{"compound": "Ca₅Si₃ contact on Ge(001)", "method": "r²SCAN with HSE06 band edges", "electron barrier [eV]": 0.27, "hole barrier [eV]": 0.39}
{"compound": "tetragonal RuO₂(100) on top of rhombohedral SrCN₂(011̄2)", "method": "r²SCAN+rVV10 with HSE06 band edges", "remark": "this method failed a lab check: a barrier's change between two metals on one substrate", "electron barrier [eV]": 3.00, "hole barrier [eV]": 1.40}